Simulation summary

r2SCAN+rVV10 run on Ag3Cu7 in P4/mmm finished: volume = 13.0 Å^3/atom
r2SCAN+SOC run on ZrIrP(100) in #62, 9.7 Å film (remark: doubtful: it includes the strain energy of another functional's geometry) finished: surface energy γ = 2.44 J m⁻²